Sr2Cu3O4I2 (space group I4/mmm) | r2SCAN (remark: doubtful) | density of states within about 0.4 eV of the Fermi energy: 0.190 states/eV per atom | maximum local spin moment: 0.614 μB
intermetallic MnCoPt6 (space group P4mm), +0.5% axial strain in the [100] direction | PBEsol | density of states within about 0.4 eV of the Fermi energy: 1.121 states/eV per atom | maximum local spin moment: 3.648 μB | energy relative to the unstrained structure: 0.262 meV per atom | tension-positive uniaxial stress: 1.109 GPa
hafnium tungsten niobium oxide HfWNb2O8 (space group Cmm2) | PBE | density of states within about 0.4 eV of the Fermi energy: 0.424 states/eV per atom
SnGePb14 (space group Amm2) | PBE | density of states within about 0.4 eV of the Fermi energy: 0.331 states/eV per atom
HfZrNb2O8 (space group C222) | RPBE+U (remark: doubtful) | density of states within about 0.4 eV of the Fermi energy: 0.527 states/eV per atom
palladium zinc oxide Pd3ZnO4 (space group Pm-3n) | r2SCAN | density of states within about 0.4 eV of the Fermi energy: 0.173 states/eV per atom
intermetallic Zr5CuPb3 (space group P6_3/mcm), -1% equibiaxial strain in (0001) | PBE | density of states within about 0.4 eV of the Fermi energy: 0.782 states/eV per atom | energy relative to the unstrained structure: 3.265 meV per atom | ⟨σ_∥⟩ (tension positive): -2.478 GPa
Fe3CoPt3Ni5 (space group Pmm2), +3% biaxial strain in the (001) plane, other dimensions held | PBEsol | density of states within about 0.4 eV of the Fermi energy: 0.922 states/eV per atom | degree of spin polarisation around E_F: -54.49 % | maximum local spin moment: 3.013 μB | ⟨σ_∥⟩ (tension positive): 12.89 GPa